Q: What does r2SCAN+rVV10 give for C12H12N2O2S2 (space group P-1)?
A: The m_e* (DOS) is 12 m_0, the effective DOS N_c (T = 300 K) is 1e+21 cm^-3, the energy separation between the two lowest conduction bands is 0.04 eV, the hole mass is 25 m_0, the density of states effective mass of holes is 11 m_0 and the effective density of states at the valence band edge at 300 K is 9.7e+20 cm^-3.